Q: What does PBEsol give for Sr3InAlSi2 [Imm2]?
A: The electronic DOS in a window of about ±0.2 eV centered on the Fermi energy is 0.306 states/eV per atom.

Q: What does r²SCAN give for the (11-20) Ba5Sr2 surface [R-3m] (10.2 Å film)?
A: The average nearest-neighbor distance ⟨dNN⟩ is 4.227 Å, the film thickness measured between the outermost atomic centers is 6.997 Å and the shortest interatomic distance is 4.150 Å.

Q: What does LDA give for a neutral Sb-on-Ga antisite (next to 1 In, 1 P and 2 Sb) in In3Ga3P4Sb2 [P1] (36-atom cell)?
A: The electronic DOS in a window of about ±0.4 eV centered on the Fermi energy is 0.113 states/eV per atom.

Q: What does HSE06 give for the (100) Rb2PdH4 surface [I4/mmm] (12.0 Å film)?
A: The computed electronic band gap is 3.7 eV.

Task: estimate the HSE06 result for a neutral missing Hf atom (VHf) in Hf2AgZn2 [P4/mbm] (30-atom cell, from the pure elements) (remark: doubtful: it includes the strain energy of another functional's geometry).
Answer: formation energy 2.8 eV

Task: estimate the PBEsol result for the (100) HfMn4As2 surface [P42/mnm] (3.5 Å film) (remark: doubtful).
Answer: surface formation energy 2.0 J m-2

Task: estimate the r²SCAN result for a neutral O interstitial in RbAgSiF6 [P312] (27-atom cell) (remark: doubtful).
Answer: highest spin moment of any atom 0.924 Bohr magnetons

Task: estimate the HSE06 result for the (10-11) Nb6Cu7 surface [R-3m] (12.6 Å film) (remark: doubtful: it includes the strain energy of another functional's geometry).
Answer: surface formation energy 2.2 J m-2